First-principles data

According to DFT (r2SCAN), Ni3Al in Pmmn, No. 59 has a Ni–Ni nearest-neighbor distance of 2.46 angstrom and a minimum nickel–aluminum bond distance d_min of 2.48 angstrom.

At the DFT (r2SCAN) level, BaCu5GaP2 in P4/mmm, No. 123 shows a minimum copper–phosphorus bond distance d_min of 2.30 angstrom, a Cu–Cu nearest-neighbor distance of 2.55 angstrom, a minimum copper–gallium bond distance d_min of 2.55 angstrom and a minimum barium–phosphorus bond distance d_min of 3.38 angstrom.

At the r2SCAN+U+rVV10 level, Ag3MoI2Cl6 in C2/m shows a minimum molybdenum–chlorine bond distance d_min of 2.38 angstrom and a minimum silver–iodine bond distance d_min of 2.76 angstrom.

According to r2SCAN+rVV10, RbLiPaBr6 in P-31c, No. 163 has a minimum lithium–bromine bond distance d_min of 2.75 angstrom, a minimum protactinium–bromine bond distance d_min of 2.81 angstrom and a minimum rubidium–bromine bond distance d_min of 3.36 angstrom.

According to r2SCAN+U+rVV10, Tl4FeCl6 in Cc, No. 9 has a minimum iron–chlorine bond distance d_min of 2.29 angstrom and a minimum thallium–chlorine bond distance d_min of 2.92 angstrom.

According to r2SCAN+rVV10, Rb2BaPaSe4 in P2/m has a minimum protactinium–selenium bond distance d_min of 2.84 angstrom, a minimum barium–selenium bond distance d_min of 3.21 angstrom and a minimum rubidium–selenium bond distance d_min of 3.37 angstrom.

At the DFT (r2SCAN) level, BiCoSe in P2_13, No. 198 shows a minimum cobalt–selenium bond distance d_min of 2.45 angstrom and a minimum bismuth–cobalt bond distance d_min of 2.63 angstrom.

At the DFT (r2SCAN) level, SrAuAl2 in Cmcm, No. 63 shows a minimum gold–aluminum bond distance d_min of 2.61 angstrom, a minimum strontium–aluminum bond distance d_min of 3.21 angstrom and a minimum strontium–gold bond distance d_min of 3.30 angstrom.